Simulation summary

## gas-phase reaction Si(OH)(OtBu)3 + HF → SiF(OH)(OtBu)2 + tBuOH
r2SCAN-D4//PBE0-D3(BJ) results
remark: not checked against measurements; the barrier from the reactants' complex may be much higher
enthalpy of activation at 298 K (one step, relative to separated reactants): 41.8 kJ mol⁻¹

## scission of chemisorbed Ru(PF3) into adsorbed Ru and adsorbed PF3 on Al-terminated RuAl(100)
r2SCAN+rVV10//rev-vdW-DF2 results
remark: this method puts whole depositions too far uphill; an adsorbate has partly split
Δ_rE for separately adsorbed species: 0.49 eV

## HfO2 (Pca21), Si on Hf's site
DFT (r2SCAN) results
d_min(Si–O), q = 0: 1.77 Å
off-center displacement of Si (charge state 0): 0.27 Å
d_min(Si–O), q = -1: 1.70 Å
off-center displacement of Si (charge state -1): 0.57 Å
d_min(Si–O), q = -2: 1.76 Å
off-center displacement of Si (charge state -2): 0.49 Å

## β-Si3N4(0001) slab carrying 6.0 OH and 6.0 NH surface groups per nm², reaction O-H* + MoO2(acac)2 → O-MoO2(acac)* + Hacac (MoO2(acac)2 = bis(acetylacetonato)dioxomolybdenum), 1.50 nm² cell
rev-vdW-DF2//r2SCAN+rVV10 results
remark: r2SCAN+rVV10 missed its lab check on barriers; the slab has a lower form
energy barrier with respect to the adsorbed state: 0.72 eV
transition-state level, with the zero of energy at the separated reactants: -0.49 eV

## gas-phase dissociation BMeCl → BMe + Cl
B2GP-PLYP-D3(BJ)//ωB97X-D3(BJ) results
remark: not checked against measurements
D_0: 4.12 eV

## Ge on the Al site at the 180° domain boundary on the (10-10) plane in wurtzite AlN, the zigzag inversion boundary IDB*, charge +1, one defect per 93 Å² of wall, wall moving held flat
r2SCAN on r2SCAN+rVV10 geometries results
remark: not checked against measurements; uncorrected for its images' field, which can attract the wall
barrier to the wall stepping through the defect in the more favorable direction: 3.338 eV
energy barrier for the DW to step through the point defect, hard direction of motion: 3.465 eV
highest overall energy barrier for domain-wall motion past the defect in the easier direction: 3.453 eV
E_a for domain-wall motion past the defect (overall, hard direction): 3.470 eV

## O vacancy in a-InGaZnO4, 168-atom sample no. 8
HISS + transition-state theory with r2SCAN prefactors results
remark: a learned potential made the glass; not checked against measurements; corrected for the glass's own relaxation; a lower path may be missing
common logarithm of the defect's effective diffusion coefficient in cm² s⁻¹, 100 °C, E_F = E_C, trapping at charge 0 included: -30.6
common logarithm of the defect's effective diffusion coefficient in cm² s⁻¹, 200 °C, E_F = E_C, trapping at charge 0 included: -24.1
common logarithm of the defect's effective diffusion coefficient in cm² s⁻¹, 300 °C, E_F = E_C, trapping at charge 0 included: -19.9
common logarithm of the defect's effective diffusion coefficient in cm² s⁻¹, 400 °C, E_F = E_C, trapping at charge 0 included: -17.0

## amorphous SiO2 with 4.1 OH/nm², band of the Si-O stretch of OH bonded to Si (mixed with the motion of the slab's own bonds; one mode per cell) at the reacting site before the step O-H* + SiMe3(OEt) → O-SiMe3* + EtOH, 1.5 nm² cell
DFT-PBEsol results
remark: not checked against measurements; one small patch, and a learned potential made the glass; less sure, as it couples to atoms that were held
infrared intensity I_⊥ (per cell, field perpendicular to the surface plane): 5.9 km/mol